Simulation summary

r2SCAN+rVV10 run on a 5-layer stack of BN in Ab Bc Ab Ba Ab stacking, sites lettered from the bottom, anions in capitals finished: spacing between the facing atomic planes of layers 1 and 2 (from the bottom) = 3.277 Å, spacing between the facing atomic planes of layers 2 and 3 (from the bottom) = 3.261 Å, spacing between the facing atomic planes of layers 3 and 4 (from the bottom) = 3.269 Å, spacing between the facing atomic planes of layers 4 and 5 (from the bottom) = 3.285 Å
optB86b-vdW run on a 5-layer stack of MoS2 in AbA BcB AbA CaC AbA stacking, sites lettered from the bottom, anions in capitals (remark: not checked against measurements) finished: spacing between the facing atomic planes of layers 1 and 2 (from the bottom) = 3.035 Å, spacing between the facing atomic planes of layers 2 and 3 (from the bottom) = 3.034 Å, spacing between the facing atomic planes of layers 3 and 4 (from the bottom) = 3.035 Å, spacing between the facing atomic planes of layers 4 and 5 (from the bottom) = 3.036 Å
rev-vdW-DF2 run on a 5-layer stack of WS2 in AbA BaB CbC BaB AbA stacking, sites lettered from the bottom, anions in capitals (remark: not checked against measurements) finished: spacing between the facing atomic planes of layers 1 and 2 (from the bottom) = 3.056 Å, spacing between the facing atomic planes of layers 2 and 3 (from the bottom) = 3.050 Å, spacing between the facing atomic planes of layers 3 and 4 (from the bottom) = 3.050 Å, spacing between the facing atomic planes of layers 4 and 5 (from the bottom) = 3.056 Å